Computed values

One Xe atom in amorphous TiSi2O6 (at one cell's lowest site, centred 2.59 Å from the nearest atom of the undisturbed glass, closest contact Xe to O 2.99 Å, at rest) was studied in r²SCAN+rVV10 (remark: a learned potential made the glass; bonds of the glass change; counted from a lower form of the glass), where its Bader charge on Xe equals 0.06 e, its Δr_max of the host atoms equals 0.75 Å and its strain energy of the glass network equals 0.35 eV.

Within r²SCAN+rVV10, a two-dimensional NbOBr2 monolayer with the NbOI2-type lattice (at +2% strain along the halogen-bridged axis with the other axis held, in a form with the cell's two metals shifted opposite ways, on the polar form's lattice) (remark: not checked against measurements) is found to have an energy difference ΔE (this structure minus the polar one) of 5.93 meV per 8-atom cell.

Within PBE0-D3(BJ)//ωB97X-D3(BJ), the gas-phase ion-pair formation e⁻ + Se(OiPr)2 → Se(OiPr)⁻ + OiPr⁺ (rearranged) + e⁻ (remark: not checked against measurements) is found to have a thermodynamic threshold energy at 0 K of 6.26 eV.

a vacuum-separated Hf0.5Zr0.5O2 (001) slab containing 6 cation planes and constructed from the tetragonal structure (space group P42/nmc) (hkl for a 3.6 × 3.6 × 5.2 Å cell, Hf/Zr planes alternating, +2 O (peroxide) per face per 26 Å²) was studied in HSE06 on r²SCAN+rVV10 geometries (remark: not checked against measurements; the bare film is only metastable; it may have no barrier to the lower form; only metastable), where its oxygen adsorption energy E_ads per adatom in the peroxo configuration, with respect to the clean film and O2 (exothermic if negative) equals 0.514 eV and its change in ionization potential relative to the bare film (from the bulk VBM, averaged over both surfaces) equals 1.30 eV.

Within harmonic transition-state theory on RPBE//rev-vdW-DF2, the reaction H2* → 2 H* on Co/Si-terminated CoSi(100) precovered with 13.7 Si per nm² (supercell area of 1.17 nm²) is found to have a log10 of the forward rate constant in s⁻¹ at 200 °C of 2.6, a log10 of the forward rate constant in s⁻¹ at 300 °C of 3.8, a log10 of the forward rate constant in s⁻¹ at 400 °C of 4.6, a log10 k_b (s⁻¹ per site, unit coverages) at 300 °C of -1.0 and a log10 of the fraction of gas-phase collisions with the surface that lead to reaction at 300 °C of -8.2.

Within rev-vdW-DF2, the band of the wag of H bonded to Mo and Si (the lower in wavenumber of 2 such; one mode per cell) at the reacting site before the step SiH2Cl* → SiH2* + Cl* (earlier: SiH2Cl2 dissociates at its bond to Cl) on bare Mo(110) surface (1.1 nm² surface cell) (remark: not checked against measurements) is found to have an IR intensity per cell with the field normal to the surface of 0.0 km/mol.

Within HSE06 ΔSCF, an N atom (bonded to 3 Si at 1.71 to 1.93 Å; 4.2 Å from the defect's centre; 4.1 Å into the amorphous Si4O5N2 from the other interface) at a Si dangling bond (backed by two N and one O) with added O (charge -1; 2.7 Å into the amorphous Si4O5N2 from the interface) in a stack of Si4O5N2 film on the Si(001) substrate (remark: atoms' shifts narrowly missed their lab check; one small model of the interface) is found to have a change in the same atom's N 1s binding energy on introducing the defect of -1.63 eV.

Within r²SCAN on HSE06 geometries, a sulfur–vacancy defect pair (SN–VN) in zinc-blende boron nitride (charge +1, spin 1/2, about Cs symmetry, nucleus: B with 4 N at 1.55 to 1.57 Å, 2.45 Å from the atom with the most spin, mean of 2 alike) (remark: a lower, rearranged state exists) is found to have a C_Q(¹¹B) of 0.27 MHz and a N↑ − N↓ in the atom's Voronoi cell of 0.009 electrons.

A chromium-for-zirconium substitution (CrZr) in baddeleyite (zirconium dioxide) (charge -2, spin 2, about C1 symmetry, nucleus: O with 3 Zr at 2.06 to 2.15 Å, 3.32 Å from the atom with the most spin) was studied in r²SCAN on HSE06 geometries (remark: in a test radical the isotropic part was over 25% off the all-electron value), where its isotropic ¹⁷O hyperfine constant A_iso equals -1.57 MHz and its anisotropic ¹⁷O hyperfine coupling constant b (A∥ = a + 2b) equals -0.58 MHz.

Within DFT-HSE06, a silicon–silicon defect pair (SiHf–SiHf) in baddeleyite-type hafnia (charge +1, spin 1/2, about C1 symmetry, nucleus: O with 3 Hf at 2.02 to 2.17 Å, 4.8 Å from the atom with the most spin) (remark: the sign means little, as η is near 1) is found to have a ¹⁷O NQCC of -0.63 MHz and a quadrupolar asymmetry parameter η_Q of 0.99.

Within HSE06 on r²SCAN geometries, an O atom (bonded to 3 Ga; 2.65 Å from the defect) at an O vacancy (charge +2; the missing O was bonded to 3 Ga; nearest metals Ga at 1.8 Å, Ga at 2.1 Å, Ga at 2.4 Å, Ga at 2.8 Å and Ga at 3.3 Å) in amorphous-phase Ga2O3 (remark: such values missed their lab check; a learned potential made the glass; the structure isn't a minimum in HSE06; includes a lasting rearrangement of the glass) is found to have a ¹⁷O quadrupole coupling constant (C_Q) of 5.17 MHz.

Within rev-vdW-DF2, a single Ag adatom on θ-TaN(0001), with a full layer of NH in the places of the next N (remark: the same calculation in r2SCAN+rVV10 missed its lab check on metal adatoms; an idealized termination) is found to have an energy change on adsorbing an isolated atom on the surface (negative if bound) of -0.529 eV.

O vacancy close to the Si(111)/SiO2 interface (within a-SiO2, 2.4 Å beyond interface 1, first shell of 2 Si) was studied in TASK (remark: one site in one model; the carrier is trapped on other atoms nearby; its rebonding leaves an atom further out short of a bond; the same calculation in HSE06 missed its lab check), where its Hubbard U of the defect level, U_eff, with q = +1 as the middle charge state equals -1.38 eV.

A surface O atom (bonded to H and Si, and to Y of the adsorbate; donating an H bond to O; 0.1 Å below the adsorbate-free surface's top heavy atom) beside the adsorbed product of the step O-Y(C5H5)2* + O3 → O-Y(C5H5)(C5H5O3)* (earlier: YCp3 binds at O-H and loses Cp as CpH) on α-cristobalite SiO2(101) with 4.9 single silanols per nm² (coverage 0.61 per nm²) was studied in r²SCAN on r²SCAN+rVV10 geometries (remark: the product may have lower forms), where its ground-state QTAIM charge of O equals -1.49 e and its Bader charge on O in the core-hole state, including the charge of the hole equals -0.92 e.

A carbon–hafnium defect pair (CAl–HfAl) in sapphire (aluminum oxide) (lowest-energy structure taken separately for each charge) was studied in DFT-r2SCAN (remark: not checked against measurements), where its lowest eigenvalue of the elastic dipole tensor in charge state +2, with the Fermi level at the VBM (positive for lattice expansion) equals 13.0 eV, its intermediate principal double-force moment of the defect (elastic dipole, positive = expansive), charge +2, Fermi level at the top of the valence band equals 13.0 eV and its largest principal value of the elastic dipole tensor in charge state +2 with the Fermi level at the VBM (positive for lattice expansion) equals 35.4 eV.

Within HSE06 on r²SCAN geometries, an O atom (bonded to 4 In; 3.72 Å from the defect) at an O vacancy (charge +2; the missing O was bonded to 3 In; nearest metals In at 2.3 Å, In at 2.7 Å, In at 2.8 Å, Zn at 2.9 Å and Zn at 3.0 Å) in amorphous In-Zn oxide (In:Zn = 2:1) (remark: such values missed their lab check; a learned potential made the glass; includes a lasting rearrangement of the glass) is found to have a ¹⁷O quadrupole coupling constant (C_Q) of 2.46 MHz.